Task: estimate the DFT (PBEsol) result for Cu2GaAlO4 in P-3m1 (+2.4% biaxial strain in the (10-10) plane) (remark: without LO-TO splitting).
Answer: top zone-centre optical mode 738 1/cm

Task: estimate the DFT (PBEsol) result for Na3 Sb1 in No. 25 (+2.4% uniaxial strain along [010]).
Answer: strain energy 1.679 meV atom⁻¹ and stress along the uniaxial loading direction (positive for tension) 0.857 GPa

Task: estimate the HSE06@PBE result for Al1 Ga1 In2 N4 in No. 6 (+2% uniaxial strain along [001], other dimensions held).
Answer: calculated band gap 1.63 eV

Task: estimate the DFT (PBE) result for Au2SnS3 in Cc (remark: doubtful).
Answer: hole effective mass mh* harmonically averaged over directions 1.053 m₀

Task: estimate the revPBE result for NiCuAl2 in P4/mmm (remark: without LO-TO splitting).
Answer: top zone-centre optical mode 336 1/cm

Task: estimate the DFT (PBEsol) result for Al1 Cu1 F12 Pt2 in No. 2 (remark: doubtful).
Answer: conduction-band effective mass 2.93 m₀

Q: What does PBE+U give for Ge2 K2 Ni2 O7 in No. 162?
A: The highest spin moment of any atom is 1.800 Bohr magnetons.

Task: estimate the DFT-LDA result for ordered PdGe0.4Si0.6 in No. 12 (at 6 GPa).
Answer: calculated band gap 0.00 eV